Computed values

We ran r²SCAN on an O atom (bonded to 2 In and 2 Zn; 2.89 Å from the defect) at interstitial H (charge +1; as a hydroxyl; nearest metals Zn at 2.4 Å, In at 2.6 Å, Ga at 2.6 Å, In at 2.8 Å and In at 2.9 Å) in a-InGaZnO₄ cooled at a rate of 270 × 10¹² K/s (remark: not checked against measurements; a learned potential made the glass; without the cell's charged background, about 0.2 eV higher per unit of positive charge; with the core hole its sign may differ) and found that its O 1s binding energy shift in the initial-state approximation, relative to the O mean in the pristine film is 0.06 eV and its initial-state oxygen 1s core-electron binding energy minus that of the same atom without the defect is 0.13 eV.